Simulation summary

r2SCAN+rVV10 predicts that InClF₂ (space group Imma) has an average volume per atom of 17 Å³ per atom.
DFT (r2SCAN) predicts that CaBeO₂ (calcium beryllium oxide) (space group P2₁2₁2₁) has an average volume per atom of 10 Å³ per atom.
r2SCAN+rVV10 gives Li₆Sr₂Al intermetallic (space group C2/m) an average volume per atom of 26 Å³ per atom.
r2SCAN+rVV10 predicts that Pb₃Te₄ (lead telluride) (space group C2/m) (spin polarization neglected) has an average volume per atom of 36 Å³ per atom.
DFT (r2SCAN) gives ZnNiAl4O8 (space group F-43m) an average volume per atom of 9 Å³ per atom.
r2SCAN+rVV10 predicts that Bi₈RhAs₇S₂₄ (space group P1) has an average volume per atom of 23 Å³ per atom.
DFT (r2SCAN) gives CaAc₃ intermetallic (space group P6₃/mmc) an average volume per atom of 45 Å³ per atom.
r2SCAN+U gives Cu₃₂Cd₁₅PtO₆₄ (copper cadmium platinum oxide) (space group C2) an average volume per atom of 11 Å³ per atom.